formula & symmetry & functional & result \\
\hline
UBaRb2Se4 & P2/m, no. 10 & r2SCAN+rVV10 & hole mass along the b-axis 0.79 mₑ; mh at 8° to the (100) plane normal 15 mₑ \\
V3UCsO11 & P21/c, no. 14 & r2SCAN+rVV10 & mh* (∥ c) 1.6 mₑ; hole mass along the b-axis 1.8 mₑ \\
FeCa2N2 & C2/m, no. 12 & DFT-r2SCAN & a-axis hole mass mh,a 1.0 mₑ; hole mass along the b-axis 3.2 mₑ; out-of-plane hole effective mass (⊥ ab) 48 mₑ \\
Ca3AlN3 & Cmcm & DFT-r2SCAN & hole mass along the b-axis 0.65 mₑ; mh* (∥ c) 1.1 mₑ; a-axis hole mass mh,a 4.6 mₑ \\
C32H20N4 & P-1, no. 2 & r2SCAN+rVV10 & mh at 12° to [100] 0.86 mₑ; mh* (15° from c*) 4.5 mₑ \\
ScMgKCl6 & P-31c, no. 163 & r2SCAN+rVV10 & hole effective mass mh* in the (001) plane 6.2 mₑ; mh* (∥ c) 5.8 mₑ \\
C6H6ClN3O2 & Pc, no. 7 & r2SCAN+rVV10 & hole mass 2° off the c-axis 1.9 mₑ; hole mass along the b-axis 5.0 mₑ; mh at 2° to the (100) plane normal 7.4 mₑ \\
AuScTe2 & P-421m & r2SCAN+rVV10 & hole effective mass mh* in the (001) plane 0.30 mₑ; mh* (∥ c) 0.34 mₑ \\
MgLa2N2I2 & I4/mmm, no. 139 & r2SCAN+rVV10 & hole effective mass mh* in the (001) plane 0.69 mₑ \\
VBiCaO5 & P-1, no. 2 & DFT-r2SCAN & hole effective mass at 19° from the b axis 1.4 mₑ; effective hole mass 5° away from the [1−11] direction 3.1 mₑ; effective hole mass 18° away from the [10−1] direction 20 mₑ \\
Ra2AcRuO6 & C2/m & DFT-r2SCAN & hole mass along the b-axis 2.1 mₑ; mh* (∥ c) 2.4 mₑ; hole effective mass perpendicular to the bc plane 30 mₑ \\
SrPTe3 & P21/c, no. 14 & r2SCAN+rVV10 & mh* (14° from c*) 0.57 mₑ; hole mass along the b-axis 2.8 mₑ; mh at 14° to [100] 3.8 mₑ \\
C6H10N6O4 & P-1, no. 2 & r2SCAN+rVV10 & effective hole mass 4° away from the [110] direction 2.5 mₑ; effective hole mass 16° away from the [1−10] direction 4.4 mₑ \\
ghiaraite (CaCl2·4H2O) & - & r2SCAN+rVV10 & effective hole mass 14° away from the [011] direction 1.7 mₑ; effective hole mass 5° away from the [01−1] direction 8.5 mₑ; mh at 5° to the (100) plane normal 36 mₑ \\
CuZn2SeO6 & C2/c & DFT-r2SCAN & hole mass 3° off the c-axis 23 mₑ \\
MgBaPF & P4/nmm, no. 129 & DFT-r2SCAN & hole effective mass mh* in the (001) plane 0.63 mₑ \\